hexagonal WC [P-6m2]
functional: r2SCAN meta-GGA
remark: metallic, and in good metals electrons carry most of the heat
electronic thermal conductivity by Wiedemann Franz at 300 K: 57 W/(m K)
bulk over shear modulus: 1.36
longitudinal sound speed: 7.16 km/s
transverse sound speed: 4.36 km/s
mean sound speed: 4.82 km/s
Debye temperature: 657 K
minimum lattice thermal conductivity: 1.9 W/(m K)
measured: longitudinal speed of sound = 7.04 km/s (ceramic, hot-pressed, 2.8 wt% W2C, about 1% porosity), transverse speed of sound = 4.18 km/s (ultrasonic), Debye temperature = 621 K (calorimetric, per gram-atom basis, average or preferred value, low-temperature heat capacity)

orthorhombic PrNiGa [No. 62]
functional: r2SCAN meta-GGA
remark: metallic, and in good metals electrons carry most of the heat
electronic thermal conductivity by Wiedemann Franz at 300 K: 8.5 W/(m K)
bulk over shear modulus: 2.67
longitudinal sound speed: 4.00 km/s
transverse sound speed: 2.00 km/s
mean sound speed: 2.24 km/s
Debye temperature: 249 K
minimum lattice thermal conductivity: 0.62 W/(m K)

tetragonal ZrNb [No. 129]
functional: r2SCAN meta-GGA
remark: metallic, and in good metals electrons carry most of the heat
electronic thermal conductivity by Wiedemann Franz at 300 K: 16 W/(m K)
bulk over shear modulus: 4.51
longitudinal sound speed: 4.51 km/s
transverse sound speed: 1.87 km/s
mean sound speed: 2.11 km/s
Debye temperature: 229 K
minimum lattice thermal conductivity: 0.61 W/(m K)
measured: Nb0.5Zr0.5 (alloy, bcc, Im-3m): Debye temperature = 238 K (calorimetric)

hexagonal GaTi₄N₃ [No. 194]
functional: r2SCAN meta-GGA
remark: metallic, and in good metals electrons carry most of the heat
electronic thermal conductivity by Wiedemann Franz at 300 K: 15 W/(m K)
bulk over shear modulus: 1.37
longitudinal sound speed: 8.71 km/s
transverse sound speed: 5.29 km/s
mean sound speed: 5.85 km/s
Debye temperature: 779 K
minimum lattice thermal conductivity: 2.2 W/(m K)

hexagonal La₂Cu₂GeSi [No. 187]
functional: r2SCAN meta-GGA
remark: metallic, and in good metals electrons carry most of the heat
electronic thermal conductivity by Wiedemann Franz at 300 K: 13 W/(m K)
bulk over shear modulus: 1.78
longitudinal sound speed: 4.81 km/s
transverse sound speed: 2.73 km/s
mean sound speed: 3.03 km/s
Debye temperature: 323 K
minimum lattice thermal conductivity: 0.73 W/(m K)

orthorhombic Ca₂AlSi₃ [No. 44]
functional: r2SCAN meta-GGA
remark: metallic, and in good metals electrons carry most of the heat
electronic thermal conductivity by Wiedemann Franz at 300 K: 21 W/(m K)
bulk over shear modulus: 1.60
longitudinal sound speed: 6.60 km/s
transverse sound speed: 3.85 km/s
mean sound speed: 4.27 km/s
Debye temperature: 461 K
minimum lattice thermal conductivity: 1.0 W/(m K)

tetragonal NiIr₈ [No. 139]
functional: r2SCAN meta-GGA
remark: metallic, and in good metals electrons carry most of the heat
electronic thermal conductivity by Wiedemann Franz at 300 K: 49 W/(m K)
bulk over shear modulus: 1.75
longitudinal sound speed: 5.45 km/s
transverse sound speed: 3.10 km/s
mean sound speed: 3.45 km/s
Debye temperature: 427 K
minimum lattice thermal conductivity: 1.1 W/(m K)

monoclinic Sc₅AsSe₅ [No. 12]
functional: r2SCAN meta-GGA
remark: metallic, and in good metals electrons carry most of the heat
electronic thermal conductivity by Wiedemann Franz at 300 K: 26 W/(m K)
bulk over shear modulus: 1.48
longitudinal sound speed: 5.45 km/s
transverse sound speed: 3.25 km/s
mean sound speed: 3.60 km/s
Debye temperature: 383 K
minimum lattice thermal conductivity: 0.85 W/(m K)

Rh3Si [I4/mcm]
functional: r2SCAN meta-GGA
remark: metallic, and in good metals electrons carry most of the heat
electronic thermal conductivity by Wiedemann Franz at 300 K (PBEsol): 14 W/(m K)
bulk over shear modulus: 2.84
longitudinal sound speed: 5.94 km/s
transverse sound speed: 2.91 km/s
mean sound speed: 3.27 km/s
Debye temperature: 410 K
minimum lattice thermal conductivity: 1.2 W/(m K)

RuPtGa2 [P4/mmm]
functional: r2SCAN meta-GGA
remark: metallic, and in good metals electrons carry most of the heat
electronic thermal conductivity by Wiedemann Franz at 300 K: 53 W/(m K)
bulk over shear modulus: 3.23
longitudinal sound speed: 4.83 km/s
transverse sound speed: 2.26 km/s
mean sound speed: 2.54 km/s
Debye temperature: 314 K
minimum lattice thermal conductivity: 0.89 W/(m K)

rhombohedral CaZrAs₂ [No. 166]
functional: r2SCAN meta-GGA
remark: metallic, and in good metals electrons carry most of the heat
electronic thermal conductivity by Wiedemann Franz at 300 K (PBEsol): 25 W/(m K)
bulk over shear modulus: 1.49
longitudinal sound speed: 5.37 km/s
transverse sound speed: 3.20 km/s
mean sound speed: 3.54 km/s
Debye temperature: 370 K
minimum lattice thermal conductivity: 0.81 W/(m K)

orthorhombic Ca₂Cu₂Ga [No. 71]
functional: r2SCAN meta-GGA
remark: metallic, and in good metals electrons carry most of the heat
electronic thermal conductivity by Wiedemann Franz at 300 K: 38 W/(m K)
bulk over shear modulus: 1.92
longitudinal sound speed: 4.56 km/s
transverse sound speed: 2.53 km/s
mean sound speed: 2.82 km/s
Debye temperature: 306 K
minimum lattice thermal conductivity: 0.71 W/(m K)

rhombohedral Mg₂NiCu₃ [No. 166]
functional: r2SCAN meta-GGA
remark: metallic, and in good metals electrons carry most of the heat
electronic thermal conductivity by Wiedemann Franz at 300 K: 110 W/(m K)
bulk over shear modulus: 2.15
longitudinal sound speed: 5.50 km/s
transverse sound speed: 2.95 km/s
mean sound speed: 3.29 km/s
Debye temperature: 409 K
minimum lattice thermal conductivity: 1.1 W/(m K)

VPd [P4/mmm]
functional: r2SCAN meta-GGA
remark: metallic, and in good metals electrons carry most of the heat
electronic thermal conductivity by Wiedemann Franz at 300 K: 41 W/(m K)
bulk over shear modulus: 2.01
longitudinal sound speed: 5.19 km/s
transverse sound speed: 2.84 km/s
mean sound speed: 3.17 km/s
Debye temperature: 387 K
minimum lattice thermal conductivity: 1.0 W/(m K)

PtHg [P4/mmm]
functional: r2SCAN meta-GGA
remark: metallic, and in good metals electrons carry most of the heat
electronic thermal conductivity by Wiedemann Franz at 300 K: 160 W/(m K)
bulk over shear modulus: 4.49
longitudinal sound speed: 3.37 km/s
transverse sound speed: 1.40 km/s
mean sound speed: 1.58 km/s
Debye temperature: 181 K
minimum lattice thermal conductivity: 0.51 W/(m K)
measured: PtHg (phase not stated): Debye temperature = 206 K (from two-phase Hg63Pt37 sample, Mössbauer recoil-free fraction)

CaYPt2 [P4/mmm]
functional: r2SCAN meta-GGA
remark: metallic, and in good metals electrons carry most of the heat
electronic thermal conductivity by Wiedemann Franz at 300 K: 110 W/(m K)
bulk over shear modulus: 2.29
longitudinal sound speed: 3.70 km/s
transverse sound speed: 1.94 km/s
mean sound speed: 2.17 km/s
Debye temperature: 234 K
minimum lattice thermal conductivity: 0.55 W/(m K)